Calculated properties

KNaLaTaO5 (P4/nmm) | r²SCAN | volume: 15.5 Å³/atom